DFT results

Crystal; Symmetry; Functional; Direction-averaged hole mass mh (harmonic mean) [m₀]
ClFNa; I4/mmm; LDA; 1.732